When the scandium zirconium carbide ScZr₃C₄ [I4/mmm, no. 139] is calculated with r2SCAN meta-GGA, the incompressibility is 212 GPa.